Simulation summary

r²SCAN+rVV10 gives Al3GaPSb3 in R3m a V/N of 27 Å^3/atom.
PBEsol predicts that Sc3GeN in P4/mbm has a V/N of 16 Å^3/atom.
r²SCAN+rVV10 gives Ti5N in C2/c a V/N of 15 Å^3/atom.
PBEsol gives AlGa3PAs3 in Pmm2 a V/N of 22 Å^3/atom.
rVV10 gives MoCl4 in C2/m a V/N of 23 Å^3/atom.
PBEsol gives Al4CdP4S in Cm a V/N of 21 Å^3/atom.
PBEsol gives GaCoMo4Se2S6 in R3m a V/N of 17 Å^3/atom.
PBEsol predicts that Ni3Fe2Mn in Amm2 has a V/N of 11 Å^3/atom.
GFN1-xTB (tight binding) predicts that Al4GaInP2As4 in C2/m has a V/N of 17 Å^3/atom.
HSE06 predicts that CsNaHgTe2 in I-4m2 has a V/N of 37 Å^3/atom.
HSE06 gives Pb4GeTe5 in I4 a V/N of 33 Å^3/atom.
HSE06 gives InAl3Ag4Se8 in C2 a V/N of 26 Å^3/atom.